Ni8Pt [I4/mmm]
functional: DFT-r2SCAN
interband contribution to ε2 at 0.5 eV: 48
interband contribution to ε2 at 0.75 eV: 30
interband contribution to ε2 at 1 eV: 30
interband contribution to ε2 at 1.25 eV: 36
interband contribution to ε2 at 1.5 eV: 32
interband contribution to ε2 at 2 eV: 22

TlAc3Se2 [Immm]
functional: r2SCAN+rVV10
N(EF) with SOC: 0.28 per eV per atom